DFT results

Calculations on the recoil ejection of MoF from the surface of F-modified Mo(100) (2.5 F nm⁻² added to the bare surface) (kick along the outward normal to the group MoF as a whole with ligands that it shared with its neighbours, which has 9 Mo-Mo and 1 F-Mo bonds to the surface and whose Mo lies 1.67 Å below the highest atom, 0.79 nm² cell at 0 K) with DFT (r2SCAN) yield a mean length of its Mo-Mo bonds to the surface (before the kick) of 2.94 Å, a length of its F-Mo bond to the surface (before the kick) of 2.15 Å, a Mo-F bond length within the group (before the kick) of 2.13 Å, a total Bader charge of the group (before the kick) of -0.43 e, a Bader charge of the kicked Mo (before the kick) of 0.26 e and a mean Bader charge of the Mo bonded to it (before the kick) of 0.06 e.